DFT results

| Crystal | Symmetry | Method | Result |
|---|---|---|---|
| Pd2ZrAl | P63/mmc | r2SCAN | volume 16.9 Å³/atom |
| Ti2MoPb2 | P4/mmm | r2SCAN | theoretical band gap 0.00 eV |
| (111)-oriented Lu<sub>5</sub>Ir<sub>2</sub> surface | C2/c | r2SCAN | surface energy 1.16 J/m2 |
| MnP-type PtGe | - | r2SCAN | magnetic moment 0.00 μB/atom |